{"formula": "low-density amorphous InGaZnO₄ (4.75 g/cm³)", "case": "Ga atom (bonded to 4 O; 2.64 Å from the defect) at interstitial H (charge +1; as a hydroxyl; nearest metals Zn at 2.4 Å, Ga at 2.5 Å, Ga at 2.6 Å, In at 2.8 Å and In at 3.0 Å)", "xc": "r²SCAN", "remark": "not checked against measurements; a learned potential made the glass; includes a lasting rearrangement of the glass; without the cell's charged background, about 0.2 eV higher per unit of positive charge; with the core hole its sign may differ", "Ga 1s binding energy shift in the initial-state approximation, relative to the Ga mean in the pristine film [eV]": 0.27, "Ga 1s binding energy shift in the initial-state approximation, relative to the same atom without the defect [eV]": 0.16}